DFT results

## interstitial B at the Σ5 (310)[001] symmetric tilt grain boundary in fcc Cu, one B atom per 0.20 nm² of boundary, pulled along its normal at 0 K with the lateral lattice held, 40-site bicrystal 3.6 Å across at its narrowest with boundaries 12 Å apart, strain counted from the clean bicrystal's length, tension positive
DFT (PBEsol) results
normal stress (at 18% strain): 19.7 GPa
normal stress (at 19.5% strain): 20.2 GPa

## non-crystalline Al2O3 layer over a non-crystalline InGaZnO4 underlayer, O atom (bonded to 1 Zn at 1.93 Å, 2 Ga at 1.99 to 2.10 Å and 1 In at 2.14 Å; 2.4 Å from the defect's centre; 3.9 Å into the amorphous InGaZnO4 from the interface) at an O vacancy (charge 0; 3.9 Å into the amorphous InGaZnO4 from the interface) in a stack
r2SCAN ΔSCF on HSE06 geometries results
remark: atoms' shifts narrowly missed their lab check; one small model of the interface; includes a wider rearrangement of the stack
core-level O 1s binding-energy shift (relative to the mean line inside the amorphous InGaZnO4 without the defect): -0.21 eV

## monoclinic (P21/c) ZrO2 with N on 1.56% of the anion sites and H on 1.56% of the anion sites, supercell of Zr32O62NH, σij = 0 for all components
HSE06 hybrid DFT results
remark: not checked against measurements
theoretical band gap (counting any defect levels): 4.98 eV

## monoclinic hafnium oxide, N(O)–Cu(i) center, charge +1, spin 1/2, on the O site with 3 Hf at a mean 2.08 Å, about C1 symmetry, nucleus: Hf with 6 O at 2.05 to 2.23 Å and 1 N at 2.14 Å, 2.9 Å from the atom with the most spin
HSE06 hybrid DFT results
remark: hardly checked against measurements for such a metal; the isotropic part lacks core polarization
principal ¹⁷⁷Hf hyperfine value (smallest in size): -5.54 MHz
principal ¹⁷⁷Hf hyperfine value (middle in size): -5.83 MHz
principal ¹⁷⁷Hf hyperfine value (largest in size): -6.13 MHz

## a single Ta adatom on bare ZrN(100)
rev-vdW-DF2 results
remark: the same calculation in r2SCAN+rVV10 missed its lab check on metal adatoms; the program warned about an electronic state
adsorption energy from the free atom (negative if bound): -4.793 eV

## clean GaAs (110) facet, reaction PH3(g) → PH2* + H* (dissociative adsorption; PH2 goes to the Ga atom and H to the N atom) at two bonded surface atoms (bare Ga and bare N), cell cross-section 1.35 nm² parallel to the surface
r2SCAN+rVV10 results
length of the new P-Ga bond in the product: 2.34 Å
length of the new H-N bond in the product: 1.03 Å

## interstitial H in amorphous In-Mg-O with an In/Mg atomic ratio of 5/1
r2SCAN + transition-state theory results
remark: a learned potential made the glass; the activation energy is too high, to judge by measurements on In-Ga-Zn oxides
standard deviation over samples of the activation energy of the defect's diffusivity (charge +1, 100 to 400 °C): 0.28 eV

## Cl transfer from adsorbed SiCl2I2 to the Ni/Si-terminated NiSi(010) surface (unit cell with b < a < c) to give SiClI2* and Cl*
harmonic transition-state theory on rev-vdW-DF2 results
remark: this method missed its lab check on barriers; the path may rise further; only an estimate, as no saddle converged
log10 of the forward rate constant in s⁻¹ (200 °C): 10.3
log10 of the forward rate constant in s⁻¹ (300 °C): 10.6
log10 of the forward rate constant in s⁻¹ (400 °C): 10.8
log10 of the backward rate constant in s⁻¹ (300 °C, per site at unit coverages): -1.0
log10 of the reaction probability per collision from the gas (300 °C): 0.0

## atomic N on the Si/Ti-terminated C54-TiSi2(131) surface, axes a < b < c, the most weakly bound atom of an adsorbed layer of 9.5 N atoms/nm² (7 per cell), with the others left on the surface, most stable site
rev-vdW-DF2 results
remark: the layer reconstructs the surface, and other reconstructions may be lower
largest displacement of a host atom (in the cell, from all its N atoms together): 1.24 Å
strain energy of the host lattice (in the cell, from all its N atoms together): 3.03 eV

## SiH3SiHSiH3 adsorbate on the Si termination of TaSi2(10-12) with an existing N(CH3)2 adlayer (3.9 N(CH3)2 nm⁻²), 1.53 nm² of surface per periodic cell
rev-vdW-DF2 results
remark: this method missed its lab check on clean surfaces; the layer rearranges into a higher form than its reference, and a lower one may exist; an adsorbed state may be short-lived
formation energy (against SiH4(g) and H2(g)): -0.52 eV

## reaction Cu(dmap)2* → Cu(CH3N(CH2)CH2CH(CH3)O)(dmap)* + H* on Al/Cu-terminated θ-CuAl2(101), dmap: 1-dimethylamino-2-propoxide
rev-vdW-DF2 results
remark: this method missed its lab check; it probably has a faster way to split
energy of the transition state relative to the gas-phase reactant: -2.10 eV

## gaseous Al(CH3O)2F
ωB97X-D3(BJ) results
dipole moment: 1.95 D

## non-crystalline In-Zn oxide of metal composition In:Zn = 5:1, O atom (bonded to 2 In and 1 Zn at 1.96 to 2.16 Å), quenched structure 4, no defects
r2SCAN meta-GGA results
remark: such values missed their lab check; a learned potential made the glass
quadrupole coupling C_Q of ¹⁷O: -3.96 MHz
field-gradient asymmetry η: 0.78

## amorphous InGaZnO4 surface carrying 6.9 × 10¹⁴ OH/cm², band of the antisymmetric Zn-O stretch of O bonded to Al and two Zn (mixed with the skeletal bend at Al bonded to two Cl and two O; one mode per cell) at the reacting site before the step O-H* + O-AlCl2* → (O)2AlCl* + HCl (earlier: AlCl3 monomer binds at O-H and loses Cl as HCl), cell covering 1.2 square nanometres
rev-vdW-DF2 results
remark: one small patch, and a learned potential made the glass; other bonds also changed, which the equation doesn't show
mean length of the stretching bonds: 1.950 Å

## gas-phase protonolysis of (EtCp)Rh(CO)2 by HCl, giving RhCl(CO)2 and EtCpH, EtCpH: 1-ethylcyclopentadiene
transition-state theory with Eckart tunneling on ωB97M-V//ωB97X-D3(BJ) results
remark: this method missed its lab check on rates
log10 of the rate constant in cm³ molecule⁻¹ s⁻¹ (100 °C, high-pressure limit): -27.8
log10 of the rate constant in cm³ molecule⁻¹ s⁻¹ (200 °C, high-pressure limit): -24.8
log10 of the rate constant in cm³ molecule⁻¹ s⁻¹ (300 °C, high-pressure limit): -22.8
log10 of the rate constant in cm³ molecule⁻¹ s⁻¹ (400 °C, high-pressure limit): -21.4

## wurtzite BeO in P63mc, interstitial N, in the lowest form on its migration path
DFT (PBEsol) results
remark: not checked against measurements
lowest principal value of the elastic dipole (positive if it expands the crystal) (charge -3, Fermi level at the valence band top): 20.3 eV
middle principal value of the elastic dipole (positive if it expands the crystal) (charge -3, Fermi level at the valence band top): 33.5 eV
highest principal value of the elastic dipole (positive if it expands the crystal) (charge -3, Fermi level at the valence band top): 40.6 eV